DFT results

According to HSE06, Ca5Sb2Te2 [#64] has a lattice thermal conductivity in its best direction at 300 K by the Boltzmann equation in HSE06 of 0.94 W/(m K). At the HSE06 level, CoF2 [#136] (temperature: 300) (remark: without scattering by spins) shows a lattice thermal conductivity in its best direction at 300 K by the Boltzmann equation in HSE06 of 13.87 W/(m K), a mean lattice thermal conductivity with one isotope of each element at 300 K by the Boltzmann equation in HSE06 of 10.16 W/(m K), a lattice thermal conductivity along a at 300 K by the Boltzmann equation in HSE06 of 8.30 W/(m K), a lattice thermal conductivity along b at 300 K by the Boltzmann equation in HSE06 of 8.30 W/(m K) and a lattice thermal conductivity along c at 300 K by the Boltzmann equation in HSE06 of 13.87 W/(m K). According to HSE06, Ca5VO6 [#12] (temperature: 300) (remark: without scattering by spins) has a lattice thermal conductivity in its best direction at 300 K by the Boltzmann equation in HSE06 of 17.81 W/(m K), a mean lattice thermal conductivity with one isotope of each element at 300 K by the Boltzmann equation in HSE06 of 14.96 W/(m K), a lattice thermal conductivity along a at 300 K by the Boltzmann equation in HSE06 of 13.19 W/(m K), a lattice thermal conductivity along b at 300 K by the Boltzmann equation in HSE06 of 17.81 W/(m K) and a lattice thermal conductivity along c at 300 K by the Boltzmann equation in HSE06 of 13.22 W/(m K). According to HSE06, Zn2GaO2N [#36] has a lattice thermal conductivity in its best direction at 300 K by the Boltzmann equation in HSE06 of 40.80 W/(m K). At the HSE06 level, CuCo4GaSe8 [#216] shows a lattice thermal conductivity in its best direction at 300 K by the Boltzmann equation in HSE06 of 13.77 W/(m K). At the HSE06 level, Zn2GeSiAs4 [#82] shows a lattice thermal conductivity in its best direction at 300 K by the Boltzmann equation in HSE06 of 19.33 W/(m K). According to HSE06, Sr6ScGa(BO3)6 [#148] (temperature: 300) has a lattice thermal conductivity in its best direction at 300 K by the Boltzmann equation in HSE06 of 2.54 W/(m K), a mean lattice thermal conductivity with one isotope of each element at 300 K by the Boltzmann equation in HSE06 of 2.14 W/(m K), a share of the heat-carrying phonons' scattering that is by four-phonon collisions at 300 K by the Boltzmann equation in HSE06 of 9.1 %, a free path beyond which half of the heat is carried at 300 K by the Boltzmann equation in HSE06 of 18.8 nm, a lattice thermal conductivity along a at 300 K by the Boltzmann equation in HSE06 of 1.92 W/(m K) and a lattice thermal conductivity along b at 300 K by the Boltzmann equation in HSE06 of 1.92 W/(m K). According to HSE06, Sn3Se4 [Pbam] (temperature: 300) (remark: k-mesh untested) has a lattice thermal conductivity in its best direction at 300 K by the Boltzmann equation in HSE06 of 2.40 W/(m K), a mean lattice thermal conductivity with one isotope of each element at 300 K by the Boltzmann equation in HSE06 of 1.56 W/(m K), a lattice thermal conductivity along a at 300 K by the Boltzmann equation in HSE06 of 0.89 W/(m K), a lattice thermal conductivity along b at 300 K by the Boltzmann equation in HSE06 of 1.33 W/(m K) and a lattice thermal conductivity along c at 300 K by the Boltzmann equation in HSE06 of 2.40 W/(m K).